First-principles data

compound & symmetry & system & functional & remark & result \\
\hline
ZnO & - & Cu_Zn, charge 0, spin 1/2, about Cs symmetry, nucleus: Zn with 4 O at 1.96 to 1.99 Å, 3.17 Å from the atom with the most spin & PBEsol on HSE06 geometries & not a gapped ground state in this method; its structure isn't quite that of the measured centre & ⁶⁷Zn electric quadrupole coupling e²qQ/h -4.45 MHz; Voronoi spin population of the atom 0.005 electrons \\
InGaZnO4 & P2/m, #10 & Vac_Ga-Sn_In pair, Ga and Zn ordered in rows, charge -1, spin 1/2, on the In site with 6 O at a mean 2.19 Å, about C1 symmetry, nucleus: Zn with 4 O at 1.94 to 2.00 Å, 1.97 Å from the atom with the most spin & r2SCAN on HSE06 geometries & the sign means little, as η is near 1 & ⁶⁷Zn electric quadrupole coupling e²qQ/h 10.5 MHz \\
Si & - & Cu_i-Zn_Si pair, charge 0, spin 1/2, about Cs symmetry, nucleus: Zn with 4 Si at 2.27 to 2.55 Å and 1 Cu at 2.32 Å, part of the defect, 2.55 Å from the atom with the most spin & DD-PBE0 on HSE06 geometries & the sign means little, as η is near 1 & ⁶⁷Zn electric quadrupole coupling e²qQ/h -34.5 MHz \\